DFT results

formula & case & theory & remark & result \\
\hline
the intermediate in the aqueous oxidation of the Si-Ge bond of SiF3-GeH3 (a cluster model of SiGe) by H2O2 & 3 further explicit waters, etchant at 1 mol/L, multistep oxidation; at this point: adduct & ωB97M-V/SMD//B3LYP-D4 & - & Wiberg bond index of the Si–Ge bond to the leaving group 0.85; q$_{IAO}$(central Si) 1.68 e; net atomic charge of the leaving Ge from IAO population analysis 0.12 e; Wiberg bond index (WBI) for the new Si-O bond 0.52 \\
amorphous oxide of Ga and Zn in the atomic ratio 1:5 & O atom (bonded to 2 Ga and 1 Zn; 3.23 Å from the defect) at an O vacancy holding one H (charge +1; as H on metal; the missing O was bonded to 2 Ga and 1 Zn; nearest metals Ga at 1.7 Å, Zn at 1.8 Å, Ga at 3.0 Å, Zn at 3.5 Å and Zn at 3.5 Å) & HSE06 on r2SCAN geometries & such values missed their lab check; a learned potential made the glass; includes a lasting rearrangement of the glass & oxygen-17 quadrupolar coupling C_Q 6.38 MHz \\
In-terminated InP(001) capped with Al$_2$O$_3$ & O atom (bonded to 3 Al at 1.76 to 1.93 Å; 5.7 Å into the amorphous Al2O3 from the interface) in a stack & PBEsol ΔSCF on HSE06 geometries & atoms' shifts narrowly missed their lab check; one small model of the interface & ΔE$_B$(O 1s) referenced to the average line position inside the a-Al$_2$O$_3$ layer -0.55 eV; O 1s XPS shift (initial-state part, referenced to the average peak position inside the amorphous Al$_2$O$_3$ film) -0.40 eV; core-hole screening contribution to the O 1s shift with respect to the average line in the interior of the amorphous Al$_2$O$_3$ -0.15 eV \\
non-crystalline Ga$_2$O$_3$ & Ga atom (neighbours O at 1.87, 1.93 and 1.96 Å; nearest metal Ga at 3.16 Å; 1.71 Å from the defect) with the most spin in its sphere at an O vacancy (charge +1; the missing O was bonded to 3 Ga; nearest metals Ga at 1.7 Å, Ga at 2.5 Å, Ga at 2.6 Å, Ga at 3.6 Å and Ga at 3.6 Å) & r2SCAN & not checked against measurements; a learned potential made the glass; this method's Ga and In couplings were 30 to 70% too small in two measured radicals; the isotropic part lacks core polarization; this form is never the stable one in HSE06 & A$_{iso}$(⁶⁹Ga) 4381 MHz; ⁶⁹Ga principal hyperfine coupling (smallest in magnitude) 4305 MHz; ⁶⁹Ga hyperfine principal value (intermediate in magnitude) 4306 MHz; largest-magnitude principal value of the ⁶⁹Ga hyperfine tensor 4534 MHz \\